SnSi3 in Pmma, ε_[001] = -1%, uniaxial by hybrid DFT (HSE06) → theoretical band gap E_g 0.00 eV
Ba2LaNbO6 in I4/m by DFT (r2SCAN) → theoretical band gap E_g 3.58 eV
MoPt2 in Immm, uniaxial strain ∥ [010]: -3%, transverse dimensions constant by DFT-PBEsol → theoretical band gap E_g 0.00 eV
Sr2AgCuSe4 in C2/m by hybrid DFT (HSE06) → theoretical band gap E_g 0.55 eV
MgPb3SnS5 in R3m by hybrid DFT (HSE06) → theoretical band gap E_g 0.52 eV
Mg3CdTeS3 in R3m, -0.5% uniaxial strain along [11-20] by MS2 → theoretical band gap E_g 1.96 eV
Ir2Pt in Immm by hybrid DFT (HSE06) → theoretical band gap E_g 0.00 eV
Rb2Sc2F4Br3Cl in I4mm, (001) in-plane biaxial strain of -4.5%, no out-of-plane cell relaxation by AM05 → theoretical band gap E_g 3.52 eV
Mg3BN3 in P63/mmc, -2% biaxial strain in the (0001) plane by hybrid DFT (HSE06) → theoretical band gap E_g 2.84 eV
zinc metasilicate ilmenite by r2SCAN+D3(BJ)-ATM → theoretical band gap E_g 4.72 eV
Au5Ag in P-6m2 by r2SCAN+rVV10 → theoretical band gap E_g 0.00 eV
Be2Hg2STe3 in Pmm2, -2% biaxial strain in the (001) plane by GW (G0W0 from PBE) → theoretical band gap E_g 0.56 eV
Zr2Si3C5 in Imm2 by hybrid DFT (HSE06) → theoretical band gap E_g 0.00 eV
BaPb2S3 in P-3m1 by hybrid DFT (HSE06) → theoretical band gap E_g 1.86 eV
GaAl4As5 in I-4m2 by hybrid DFT (HSE06) → theoretical band gap E_g 2.09 eV
TaIrZn in Imm2 by DFT (r2SCAN) → theoretical band gap E_g 0.00 eV
LaTi2Rh2 in Fmmm by hybrid DFT (HSE06) → theoretical band gap E_g 0.00 eV
Pd5Mg in P-62m, on the lattice of Pd5Zn by hybrid DFT (HSE06) → theoretical band gap E_g 0.00 eV
MgTaRh2 in P4/mmm by DFT (LDA) → theoretical band gap E_g 0.00 eV
TiAlGe in P-62m, lattice parameters set to ScAlGe values by DFT (r2SCAN) → theoretical band gap E_g 0.00 eV
ZrNbGaC in P-6m2 by HISS → theoretical band gap E_g 0.00 eV
MoGeSi in C2/c by hybrid DFT (HSE06) → theoretical band gap E_g 0.00 eV
Ag2CuMg in Pmm2 by hybrid DFT (HSE06) → theoretical band gap E_g 0.00 eV
Te2Se in P63mc by HISS → theoretical band gap E_g 0.91 eV